Simulation summary

Formula & Space group & Method & K/G & Longitudinal wave speed c_L [km s⁻¹] & Sound velocity v_T (shear mode) [km s⁻¹] & Average sound velocity [km s⁻¹] & Debye temperature T_D [K] & κ_ph,min [W/m·K] \\
\hline
Ta3SbP6O24 & R3 & DFT (r2SCAN) & 1.78 & 4.84 & 2.74 & 3.05 & 373 & 0.97 \\